## Al2NP (space group P3m1)
vdW-DF2 results
Voigt–Reuss–Hill shear modulus: 60.24 GPa
VRH-averaged elastic modulus E: 148.8 GPa
C11: 168.0 GPa
C12: 57.51 GPa
C13: 40.62 GPa
C33: 234.1 GPa

## Pb5SnTe6 (space group P-3m1, trigonal)
DFT (PBEsol) results
Voigt–Reuss–Hill shear modulus: 27.79 GPa
VRH-averaged elastic modulus E: 69.16 GPa
C11: 80.71 GPa
C12: 19.42 GPa
C13: 35.00 GPa

## Y4BiAsO4 (space group Cmmm, orthorhombic)
hybrid DFT (HSE06) results
DOS within ~0.4 eV of E_F: 0.117 states/eV per atom
Voigt–Reuss–Hill shear modulus: 35.21 GPa
VRH-averaged elastic modulus E: 91.97 GPa
ω_max(Γ) of the simulation cell: 628.9 cm-1
Poisson's ratio (Hill): 0.306
polycrystalline longitudinal sound velocity: 4.544 km/s

## B2NAs (space group P-4m2), -0.8% uniaxial strain along [001]
DFT (r2SCAN) results
remark: doubtful: the gap is so narrow that the bands may be crossed or inverted
calculated minimum direct band gap: 0.143 eV

## Sr2MgS3 (space group P-3m1, trigonal)
DFT-LDA results
formation enthalpy: -2.02 eV atom⁻¹

## Pd6Ge2S (space group P-62m, hexagonal)
hybrid DFT (HSE06) results
calculated E_gap: 0.00 eV

## K2LaAgI6 (space group P-3m1, trigonal)
vdW-DF3-opt1 results
V/N: 41.5 Å³ per atom

## Rh2Cu3 (space group R-3m, rhombohedral), +0.5% biaxial strain in the (0001) plane
DFT (r2SCAN) results
lowest Γ-point phonon frequency excluding acoustic modes (imaginary reported as negative): 71.04 cm-1

## Ga3SbN3As (space group P3m1), on the lattice of Ga3AlN3As
AM05 results
DOS within ~0.2 eV of E_F: 0.234 states/eV per atom

## Sn6Si3Ge (space group R3m, rhombohedral), +0.5% uniaxial strain along [11-20]
DFT (PBEsol) results
remark: without LO-TO splitting
highest Γ-point phonon frequency: 355 cm-1

## HfTiPd2W2 (space group Imm2, orthorhombic)
DFT (PBEsol) results
DOS within ~0.2 eV of E_F: 1.041 states/eV per atom

## Co2C (space group Pnnm, orthorhombic), -2.25% biaxial strain in the (001) plane
DFT (PBEsol) results
DOS within ~0.2 eV of E_F: 0.871 states/eV per atom
ΔE vs. the undeformed cell: 13.31 meV per atom
average in-plane normal stress (+ tensile, − compressive): -11.16 GPa

## YCuTe2 (space group P-3m1, trigonal)
PET-MAD-S 1.6 (machine-learned potential) results
C11: 79.98 GPa
C12: 31.74 GPa
C13: 37.19 GPa
C33: 89.03 GPa
C44: 3.20 GPa

## RbZnAs (space group P63/mmc)
vdW-DF-cx results
bulk modulus: 30 GPa

## Na4CsI5 (space group Immm)
DFT (PBEsol) results
V/N: 37.9 Å³ per atom

## ScTiAg2 (space group Pmma)
PBEsol+SOC results
DOS within ~0.2 eV of E_F: 1.119 states/eV per atom
maximum spin magnetic moment on a single atom: 0.613 μ_B
max. abs. orbital moment on a single atom: 0.009 μ_B